Within DFT (r2SCAN), AgIr2P2Cl (I4/mmm, #139) is found to have an enthalpy of formation of -0.56 eV per atom.
Within DFT (r2SCAN), VHfP (Pnma, #62) is found to have a theoretical electronic band gap of 0.00 eV.
Li2Ca11Mg21Pd2O36 (Cm) was studied in PBE0, where its average volume per atom equals 10.7 Å3/atom.
Within r²SCAN+rVV10, In2CsSbTe2 (P-4m2, #115) is found to have a shear modulus of 15 GPa and a Young's modulus (Y) of 38 GPa.
The (110) surface of NiPtAl2 (Fm-3m) (sites: 1) was studied in RPA, on RPBE's structures, where its H adsorption energy (RPA) equals -0.04 eV.
Within G0W0 with spin-orbit coupling, β-thallium triborate is found to have a theoretical electronic band gap of 6.54 eV.
Within DFT-PBEsol, V2NaO5 (P2_1/m, #11) is found to have an enthalpy of formation of -2.38 eV per atom.
Within DFT-PBEsol, the (0001) surface of ZrV17B36 (P6/mmm) is found to have a surface formation energy of 3.31 J m-2.
hafnium pyroarsenate (HfAs2O7) (C2, #5) was studied in DFT (r2SCAN), where its average volume per atom equals 14.1 Å3/atom.
CrAlSr2O5 (Ima2, #46) was studied in DFT (r2SCAN), where its average volume per atom equals 12.8 Å3/atom.
Within r²SCAN+rVV10, W4VMnSe12 (P1, #1) is found to have a mass density of 7.89 g/cc, a signed distance to the hull of all other phases (positive above) of 63 meV/atom, a cohesion energy of 4.74 eV per atom and a N(EF) of 0.15 per eV per atom.
vacancy-ordered double perovskite cesium hexaiodostannate was studied in hybrid DFT (HSE06), where its theoretical lowest direct bandgap equals 0.77 eV.
LiNi7Mo8O32 (Pm) was studied in DFT (r2SCAN), where its average volume per atom equals 12.1 Å3/atom.
ordered Sn0.875Ge0.125O2 (Immm, #71) was studied in a search for hops corrected in HSE06 (with a learned potential, which alone relaxed some or all structures), where its HSE06-calculated migration energy Em for 3D diffusion of H_i equals 1.3 eV.
Ca3Ni2VP6O21 (P-1, #2) was studied in r²SCAN+U, where its mass density equals 3.57 g/cc and its signed distance to the hull of all other phases (positive above) equals 11 meV/atom.
Within DFT (r2SCAN), Co2FeP3 (Pnma, #62) is found to have an average volume per atom of 11.2 Å3/atom.